Simulation summary

Within MACE-MPA-0 (machine-learned potential), the Co$_6$Pd(100) surface (space group C2/m) (11.8-Å-thick slab) is found to have a surface energy of 2.48 J/m2. the MnNi$_2$(110) surface (space group I4/mmm) (7.5-Å-thick slab) was studied in PBE, where its surface energy equals 1.89 J/m2. The (010) surface of Hf3CoPd2Ge3 (space group Amm2) (5.9 Å film) was studied in LDA (remark: doubtful: it includes the strain energy of another functional's geometry), where its surface energy equals 2.51 J/m2. Within r2SCAN, the (010) surface of In2Ga2P3Bi (space group Cm) (10.2 Å film) (remark: doubtful: it includes the strain energy of another functional's geometry) is found to have a surface energy of 0.47 J/m2. Within PBE, the WMo$_2$(010) surface (space group Fmmm) (4.5-Å-thick slab) is found to have a surface energy of 2.81 J/m2. the Co$_2$NiSi$_6$(100) surface (space group Immm) (3.8-Å-thick slab) was studied in PBEsol, where its surface energy equals 1.80 J/m2. Within PET-OMAD-S (machine-learned potential), the (110) surface of WMo (space group P4/mmm) (4.5 Å film) is found to have a surface energy of 3.12 J/m2. Within PBE, the cubic PdSe$_2$(110) surface (4.4-Å-thick slab) is found to have a surface energy of 0.51 J/m2. the CdI2-type PdTe$_2$(10$\bar{1}$0) surface (17.7-Å-thick slab) was studied in r2SCAN (remark: doubtful: it includes the strain energy of another functional's geometry), where its surface energy equals 0.42 J/m2. Within PBEsol, the Zr$_2$Fe(101) surface (space group I4/mcm) (10.4-Å-thick slab) is found to have a surface energy of 2.03 J/m2. Within SevenNet-l3i5 (machine-learned potential), the FePtNi(11$\bar{2}$0) surface (space group P3m1) (6.7-Å-thick slab) is found to have a surface energy of 1.44 J/m2. the ZrTaIr$_2$Si$_2$(100) surface (space group Pmn2$_1$) (7.7-Å-thick slab) was studied in PBEsol, where its surface energy equals 2.92 J/m2. Within rigid-ion Morse (force field), the ordered Mg$_{0.6}$Zn$_{0.4}$O(100) surface (space group C2/m) (13.1-Å-thick slab) is found to have a surface energy of 2.77 J/m2. Within PET-OMat-S+D3(BJ) (machine-learned potential), the LuNiP(110) surface (space group F$\bar{4}$3m) (6.1-Å-thick slab) is found to have a surface energy of 1.85 J/m2. Within PW91, the InGa$_2$P$_2$As(010) surface (space group Imm2) (4.0-Å-thick slab) is found to have a surface energy of 0.50 J/m2. the BaAg$_2$SnSe$_4$(001) surface (space group I222) (8.6-Å-thick slab) was studied in PET-OMat-S (machine-learned potential), where its surface energy equals 0.18 J/m2.